Simulation summary

Cd3SSe2 (Cc), (010) surface, 19.1 Å film
functional: HSE06
calculated minimum direct band gap: 1.940 eV

intermetallic Mn3Fe5 (Pmm2)
functional: MEAM (force field)
G_Hill: 40.79 GPa
modulus of elasticity (Hill average): 112.7 GPa
Hill-averaged Poisson ratio: 0.381
longitudinal sound velocity v_l (polycrystalline): 5.258 km s⁻¹
polycrystalline shear wave velocity: 2.303 km s⁻¹
Θ_D (elastic): 338.3 K

SrRh4Ga6 (P-6m2), neutral Rh interstitial, 33-atom cell, from the pure elements
functional: PBEsol
formation energy: 1.51 eV

AsBe2N3 (Cmc21)
functional: PBEsol
cell volume per atom: 8.6 A^3/atom

Pt2AgTe3 (P-3m1), (0001) surface, 15.5 Å film
functional: HSE06
remark: doubtful
electron affinity χ: 4.65 eV

gallium aluminum nitride (Ga4Al3N7) (Cm)
functional: LDA
remark: doubtful: it includes the strain energy of another functional's geometry
E_f: -1.19 eV per atom

indium gallium aluminum nitride (In4GaAl3N8) (Cm), neutral Al vacancy (site 2 of 3), 32-atom cell, from the pure elements
functional: r2SCAN+rVV10
remark: doubtful: the cell, or its vacuum, may be too small for this result
formation energy: 9.22 eV

Rb2SbF5 (Cmcm), (001) surface, 16.9 Å film
functional: HSE06
calculated minimum direct band gap: 5.451 eV

rhombohedral AlBiO3
functional: PBEsol
a-axis lattice constant: 5.363 Å
c-axis length: 13.26 Å
expt.: a = 5.375, c = 13.393 Å (trigonal)

francium cesium copper bromide (Fr2Cs2CuBr3) (Cmmm)
functional: MS1
alloy formation enthalpy from the Cmmm parent compounds Fr4CuBr3 and Cs4CuBr3: -0.776 meV atom⁻¹

BHf4In2N (P-3m1), Pb replacing In, 1 in 8
functional: rev-vdW-DF2
mean density of states in a window of roughly ±0.4 eV centred on E_F: 0.382 states/eV per atom

Cd2ZnWO6 (P21/c), Sb substituting for Zn, 1 in 4
functional: r2SCAN
a-axis lattice constant: 5.430 Å
unit-cell parameter b: 5.534 Å
c-axis length: 9.554 Å
average bond length at the dopant site (6 nearest neighbors): 2.221 Å
relative change in volume per atom: 3.159 %

breyite (calcium metasilicate)
functional: SCAN0
calculated widest DOS gap near the Fermi level E_F: 7.619 eV
calculated energy gap between occupied and unoccupied states: 7.619 eV

titanium germanide (Ti5Ge) (Cmmm)
functional: TM
remark: doubtful: it includes the strain energy of another functional's geometry
E_f: -0.31 eV per atom

SSc3Se2 (Immm), (0 0 1) face, 17.1 Å film
functional: HISS
calculated band gap E_g: 0.00 eV

yttrium silver selenide (YAgSe2) (P212121), (0 0 1) face, 6.8 Å film
functional: r2SCAN
E_surf: 0.47 J m-2